Computed values

## the reaction Al(CH3)2Cl* → Al(CH3)2* + Cl* on Al-terminated RuAl(100) precovered with 1.9 tmm per nm², 1.07 nm² cell, tmm: trimethylenemethane
rev-vdW-DF2 results
remark: this method missed its lab check on clean surfaces' barriers; the barrier may be too high, as the path starts above the reactants' lowest state; the program warned about an electronic state
activation barrier relative to the adsorbed reactant: 0.73 eV
TS energy vs. gas-phase reactant: -1.06 eV
ΔETS relative to the clean surface (gas-phase reference for both): 0.18 eV

## amorphous In-Ga-Zn-O (In:Ga:Zn = 5:1:6), O atom (neighbours Ga at 1.86 Å (which has 3 O), Zn at 1.96 Å (4 O), Zn at 2.02 Å (5 O), Zn at 2.03 Å (5 O); 2.9 Å from the defect) at an O vacancy (charge 0; the missing O was bonded to 1 In, 1 Ga and 2 Zn; nearest metals Ga at 1.4 Å, Zn at 1.6 Å, Zn at 1.7 Å, In at 2.7 Å and Zn at 3.3 Å)
LAK ΔSCF on r2SCAN geometries results
remark: not checked against measurements; a learned potential made the glass
O 1s XPS binding energy shift vs. the mean over O atoms in the defect-free film: 0.60 eV

## the gas-phase protolysis Pt(CH3O)(CH3)2Cp + CH3OH → Pt(CH3O)2(CH3)Cp + CH4
PW6B95-D3(BJ)//ωB97X-D3(BJ) results
remark: the same calculation in ωB97M-V missed its lab check on activation energies; part of the path wasn't followed, so the barrier may be higher
activation enthalpy at 298 K relative to the separated reactants on the singlet surface: 162.1 kJ mol⁻¹

## bare wurtzite ZnO(10-10), reaction SiH2Cl2 → SiH2Cl* + Cl* (dissociative adsorption), 1.34 nm² cell
r2SCAN+rVV10 results
remark: the path is probably at a poor site
ZPE correction to the reaction energy, separated reactants to product: 0.03 eV

## silicon substituting for hafnium near the interface of amorphous HfO2 on amorphous In3GaZn2O8, 2.5 Å from interface 1 in a-HfO2, coordinated by 8 O
HSE06 hybrid DFT results
remark: one site in one model; a metastable level; the glass itself may hold the carrier; involves a charge at which the stack's own anions bond to each other; not converged with the cell's size; this method missed its lab check
+3/+2 trap level above the valence band edge of amorphous HfO2: 0.60 eV
trap level (+3/+2) below EC of a-HfO2: 4.95 eV

## tetragonal GeO2, pair made of a Ga-for-Ge substitution and an O monovacancy, charge 0, spin 1/2, about Cs symmetry, nucleus: Ge with 6 O at 1.88 to 1.90 Å, 3.41 Å from the atom with the most spin
HSE06 hybrid DFT results
remark: this charge is never the stable one; the isotropic part lacks core polarization
⁷³Ge hyperfine principal value A1 (ordered by increasing magnitude): -36.6 MHz
⁷³Ge A-tensor principal component (second largest in magnitude): -36.6 MHz
principal ⁷³Ge HFCC of greatest magnitude: -40.3 MHz

## polar orthorhombic (Pca21) Hf0.75Zr0.25O2 with La on 12.5% of the cation sites and compensating vacancies on 3.12% of the O sites, stress-free, one quasi-random Hf21Zr7La4O62 cell, uniform polarization reversal with the polar and spacer layers swapping roles
r2SCAN+rVV10 results
remark: this method missed its lab check; real films switch at far lower fields
theoretical intrinsic coercivity from the steepest slope of the polarization-reversal path, forward: 17.3 MV/cm
backward intrinsic coercive field (maximum-slope estimate from the switching path): 4.5 MV/cm

## amorphous In-Ga-Zn oxide (In:Ga:Zn = 3:2:1), O atom (bonded to 2 In and 1 Ga; 2.77 Å from the defect) (the higher in coupling of 2 such) at an O vacancy (charge +2; the missing O was bonded to 2 In and 1 Ga; nearest metals Ga at 2.1 Å, In at 2.4 Å, In at 2.4 Å, In at 3.5 Å and Ga at 3.7 Å)
LAK on r2SCAN geometries results
remark: such values missed their lab check; a learned potential made the glass
¹⁷O quadrupole coupling constant (C_Q): 4.82 MHz

## carbon substituting for oxygen near the interface of amorphous HfO2 on amorphous InGa3Zn2O8, 0.1 Å deep in a-HfO2, measured from interface 1
HSE06 hybrid DFT results
remark: one site in one model; a metastable level; includes a wider rearrangement of the stack; its depth differs with its charge; this method missed its lab check
+3/+2 trap level above the valence band edge of amorphous InGa3Zn2O8: 2.49 eV

## perovskite modification of KNbO3, (111)-oriented film, +2% biaxial strain, Cm, apc ≤ bpc ≤ cpc
DFT (PBEsol) results
remark: the same calculation in PBEsol on the r2SCAN+rVV10 structure missed its lab check
electronic contribution to the permittivity along a: 5.28
ε∞ along b: 5.28
cc component of the high-frequency dielectric tensor ε∞: 5.28

## hafnon (HfSiO4), pair made of an O monovacancy and an O monovacancy, charge -2, atom: Si with 3 O at 1.71 to 1.73 Å, 1.3 Å from the defect
r2SCAN ΔSCF results
remark: such values missed their lab check; the frozen core may make Si's shifts 10 to 20% too large
Si 2p core-level shift (CLS) referenced to the ideal bulk crystal: -2.18 eV
initial-state Si 2p binding-energy shift with respect to the pristine crystal: -1.36 eV
final-state contribution to the Si 2p core-level shift relative to the perfect crystal: -0.82 eV

## Al3Ir (space group #194), decohesion between adjacent (10-10) planes, structure type Na3As, split-plane cut, Al-terminated on both cleaved faces
r2SCAN meta-GGA results
remark: not checked against measurements
work of cleavage into two relaxed (1×1) surfaces: 2.56 J m-2